First-principles data

ωB97X-D3(BJ) predicts that a ligand-transfer intermediate in the gas-phase reaction NbI₅ + Al(CH₃)₃ → Nb(CH₃)I₄ + Al(CH₃)₂I (on the singlet surface, new bonds made with the old ones still present) has an entropy at 298 K and 1 bar relative to the separated reactants of -197.0 J/(mol K), a Nb-H distance (additional bond between the two reactants) of 2.27 Å, a Nb-H Mayer bond order (additional bond between the two reactants) of 0.14 and a total Hirshfeld charge on the first reactant's atoms of 0.12 e.
PBEsol gives tetragonal ZrO₂ (P42/nmc) containing 12.5 at.% Ce (cation basis) aggregated on adjacent cation sites (unstrained Zr₂₈Ce₄O₆₄ supercell) (remark: not checked against measurements) a mean optical permittivity of 5.89.
RPBE//r²SCAN+rVV10 gives the etch step (*Si)(*SiH)2SiH + HF(g) + NH3(g) → (*Si)(*SiH)2SiF + H2(g) + NH3(g) (HF replacing H, with NH3 as the proton's relay) on H-terminated Si(110) (one H per surface Si atom) (computational cell spanning 1.25 nm² in the surface plane) (remark: r2SCAN+rVV10 missed its lab check on barriers) an activation barrier (from the adsorbed state) of 1.15 eV, a transition-state energy (relative to the separated reactants) of 0.70 eV and a reverse barrier (from the adsorbed products) of 1.43 eV.
RPBE on rescaled r²SCAN geometries predicts that a free-standing [110] NW (diameter 0.75 nm) of titanium nitride (Fm3̄m) (14 atoms/cell, cell formula Ti₇N₇) (remark: not checked against measurements) has an excess energy over the bulk crystal (0 K) of 0.734 eV/atom and an excess energy per nominal surface area (0 K) of 2.28 J/m².
detailed balance with unit sticking on RPBE//rev-vdW-DF2 predicts that SiO adsorbed at the (011) face of IrSi with Si termination (axis convention b < a < c) (remark: the same calculation in rev-vdW-DF2 missed its lab check on binding energies) has a log10 of the desorption rate constant in s⁻¹ (200 °C) of -10.8, a log10 of the desorption rate constant in s⁻¹ (300 °C) of -6.0 and a log10 of the desorption rate constant in s⁻¹ (400 °C) of -2.6.
optB88-vdW//rev-vdW-DF2 predicts that SiH₃OCH₃* dissociation to CH₃O* + SiH₃* on TaSi₂(101̄2)-Si (remark: the same calculation in rev-vdW-DF2 missed its lab check) has an activation barrier from the adsorbed reactant of 0.28 eV and an energy of the transition state relative to the gas-phase reactant of -0.83 eV.
ωB97X-D3(BJ) predicts that gaseous ZrCp(NMe2)2⁻ (singlet, anion of: (cyclopentadienyl)bis(dimethylamido)zirconium) (remark: a ground state's spin is unsure; more diffuse functions might bind the anion more; the ion is at best metastable) has a Hirshfeld charge on the Zr atom of 0.24 e, a Hirshfeld charge on the cyclopentadienyl ligand of -0.51 e, a least positive Hirshfeld charge on one dimethylamido ligand of -0.39 e and a most positive Hirshfeld charge on one dimethylamido ligand of -0.35 e.
optB88-vdW//rev-vdW-DF2 gives the reaction AlH(dmap)* → AlH* + dmap* on Cu(111) (dmap: 1-dimethylamino-2-propoxide) (remark: the same calculation in rev-vdW-DF2 missed its lab check; the saddle has no imaginary mode on a rigid slab; DFT didn't follow the whole path) an activation barrier from the adsorbed reactant of 1.69 eV.
r²SCAN with HSE06 band edges predicts that P on Se's site in zinc-blende ZnSe (F-43m) (with the pure elements as reservoirs) (remark: not checked against measurements) has a formation energy with Fermi level in mid gap of 1.54 eV and a most stable charge with Fermi level in mid gap of -1 e.
r²SCAN on HSE06 geometries gives substitutional N on the O site (N_O) in quartz (silica) (P3₂21) (charge 0, spin 1/2, about C1 symmetry, nucleus: N with 2 Si at 1.70 to 1.71 Å, part of the defect and with the most spin) (remark: in a test radical the isotropic part was over 25% off the all-electron value) an isotropic ¹⁴N hyperfine coupling a of 47.9 MHz and an axial ¹⁴N hyperfine coupling b (A∥ = a + 2b) of 39.8 MHz.
r²SCAN predicts that an N vacancy with added F near the interface of SiO2 on the polar faces of GaN (depth 1.3 Å in the GaN, Ga-polar (0001) face against SiO₂, interface 1) (remark: one site in one model; the defect moves or rebonds away from this site; includes a wider rearrangement of the stack; not checked against measurements) has a binding energy (positive if bound) relative to interstitial F 4.9 Å into the GaN (Fermi level at the CBM of GaN) of 2.65 eV.
HSE06 on r²SCAN geometries gives an In atom (neighbours O at 2.08, 2.10, 2.18 and 2.35 Å; H at 1.78 Å; nearest metal Zn at 3.07 Å; 1.78 Å from the defect) at an O vacancy holding one H (charge 0; as H on metal; the missing O was bonded to 2 In and 2 Zn; nearest metals In at 2.0 Å, Zn at 2.0 Å, In at 2.2 Å, Zn at 2.7 Å and Ga at 3.6 Å) in amorphous mixed oxide of indium, gallium and zinc in the atomic proportions 5:1:6 (remark: not checked against measurements; a learned potential made the glass; this method's Ga and In couplings were 30 to 70% too small in two measured radicals; the isotropic part lacks core polarization; this form is never the stable one in HSE06) an isotropic ¹¹⁵In hyperfine coupling of -104 MHz, a principal ¹¹⁵In hyperfine value (smallest in size) of -84.0 MHz, a principal ¹¹⁵In hyperfine value (middle in size) of -111 MHz and a principal ¹¹⁵In hyperfine value (largest in size) of -116 MHz.
r²SCAN+rVV10 gives the etch step SOCl2(g) → Cl (on 1 Al) + SOCl (on 1 Al and 1 N) (SOCl2 breaking its S-Cl bond) on clean AlN(101̄0) surface (computational cell spanning 0.93 nm² in the surface plane) (remark: not checked against measurements; no saddle was found) an activation barrier (from the start of the path) of 0.00 eV.
r²SCAN gives wurtzite AlN co-doped with Ca (25% of cation sites) and Ge (25% of cation sites) (fully relaxed Al₂₄Ca₁₂Ge₁₂N₄₈ supercell, one special quasi-random structure) (remark: the same calculation in r2SCAN+rVV10 missed its lab check) an electromechanical coupling kt² of 6.2 %.
RPBE//r²SCAN+rVV10 predicts that the reaction 1/2 F2(g) → F(surface) on initially bare Al(110), after adsorbing 4.4 F per nm² (0.90 nm² cell) (remark: r2SCAN+rVV10 missed its lab check; a rebuilt layer, which a real surface needn't reach) has a mean reaction energy (from zero up to this coverage) of -4.27 eV and a mean reaction energy (from 2.2 per nm² up to this coverage) of -4.41 eV.
r²SCAN+rVV10 predicts that Al-doped rutile TiO₂ with 2 Al replacing Ti and 1 O vacancy per 8 formula units (most stable candidate in the search, +1% biaxially strained (100) layer with P1 symmetry) (remark: not checked against measurements) has an effective coordination number of Ti of 5.4, a largest displacement of Ti from its ideal site of 0.44 Å and a largest displacement of O from its ideal site of 0.28 Å.